{"formula": "HfRhAu₂ intermetallic", "sg": "P4/nmm", "xc": "DFT-r2SCAN", "mean Bader charge (Hf) [e]": 1.84, "mean Bader charge (Rh) [e]": -0.69, "mean Bader charge (Au) [e]": -0.58}
{"formula": "Rb2CoCl4", "sg": "Pnma", "xc": "r2SCAN+U+rVV10", "mean Bader charge (Rb) [e]": 0.88, "mean Bader charge (Co) [e]": 1.19, "mean Bader charge (Cl) [e]": -0.74}
{"formula": "Ba2BN2Cl", "sg": "I4132", "xc": "DFT-r2SCAN", "mean Bader charge (Ba) [e]": 1.53, "mean Bader charge (B) [e]": 2.06, "mean Bader charge (N) [e]": -2.15, "mean Bader charge (Cl) [e]": -0.83}
{"formula": "C₆H₆AgN₃O₄", "sg": "P2₁/c", "xc": "r2SCAN+rVV10", "mean Bader charge (Ag) [e]": 0.68, "mean Bader charge (C) [e]": 0.99, "mean Bader charge (O) [e]": -1.26, "mean Bader charge (N) [e]": -0.97, "mean Bader charge (H) [e]": 0.22}